Simulation summary

A Ga atom (bonded to 4 O; 2.76 Å from the defect) at an O vacancy holding one H (charge -1; as H on metal; the missing O was bonded to 1 In, 2 Ga and 1 Zn; nearest metals Zn at 1.8 Å, Ga at 2.2 Å, Ga at 2.4 Å, In at 2.5 Å and Ga at 2.9 Å) in a-InGaZnO$_4$ was studied in DFT (r2SCAN) (remark: such values missed their lab check; a learned potential made the glass; it may ionize in a larger cell; metals trap two of the electrons, and in HSE06 such forms are almost never as stable as charge +1; includes a lasting rearrangement of the glass), where its ⁷¹Ga quadrupolar coupling constant C_Q equals 14.3 MHz and its η (EFG) equals 0.15.